Computed values

## a free-standing (100) film of 6 cation layers cut from body-centred tetragonal (P42/mnm) AlN, indexed on a 5.3 × 5.3 × 3.1 Å cell, 2×1 cell, with 2 H2O taken up on each face per 33 Å² cell
PBEsol on r²SCAN+rVV10 geometries results
remark: the same calculation in r2SCAN+rVV10 missed its lab check
surface energy σ (mean of both faces, relative to the crystal and free H2O at 0 K): -0.9 J m⁻²
binding energy per adsorbed H2O relative to the pristine film (negative for favorable binding): -2.606 eV

## Hf0.5Zr0.5O2 (polar orthorhombic Pca2₁) doped with Sc on 12.5% of the cation sublattice and charge-balanced by vacancies on 3.12% of O sites, ε = 0% (biaxial), (111) film, Hf14Zr14Sc4O62 SQS supercell, uniform P reversal, spacer and polar layers trading places
LDA results
remark: not checked against measurements
polarization reversal barrier: 38.6 meV per formula unit
ΔE(reversed − initial), same dopant site occupancy: 33.9 meV per formula unit
spontaneous polarization P_s (half the switched charge along c): 40.5 μC cm⁻²

## a single Pt adatom on Ag(100)
r²SCAN+rVV10 results
remark: this method missed its lab check on barriers
lowest hopping diffusion barrier: 1.121 eV
adatom–surface atom exchange barrier, E_ex: 0.456 eV

## 4-atom Ni cluster on the clean buckled-dimer Si(100)-p(2×2) surface, lowest-lying isomer found, unreacted with the support
GGA-PBEsol results
remark: the same calculation in r2SCAN+rVV10 missed its lab check; an atom lies within the surface; the lowest form lies wholly beneath the top layer; rests on an intact structure that is metastable against reacting with the surface; the flat form may be barely stable, or a saddle; the flat form isn't level
formation energy per atom with respect to bulk metal: -0.29 eV
mean adsorption energy per atom relative to free atoms (positive = exothermic): 5.75 eV